Simulation summary

Task: estimate the DFT (PBEsol) result for a neutral O interstitial in KSb2 (Fd-3m) (24-atom cell) (remark: doubtful: the cell's symmetry or starting geometry may have kept it from a lower structure).
Answer: maximum displacement of a host atom from its unrelaxed position 0.253 angstrom

Task: estimate the DFT (PBE) result for a neutral Ga interstitial in Li2GaAlGe2 (R3m) (24-atom cell).
Answer: maximum displacement of a host atom from its unrelaxed position 0.124 angstrom

Task: estimate the DFT (PBE) result for a neutral interstitial H atom in In3Ga2Sb2As3 (Cm) (periodic cell with 30 atoms).
Answer: maximum displacement of a host atom from its unrelaxed position 0.514 angstrom

Task: estimate the DFT-LDA result for a neutral N self-interstitial in TaMoN2 (P-3m1) (periodic cell with 36 atoms).
Answer: maximum displacement of a host atom from its unrelaxed position 0.535 angstrom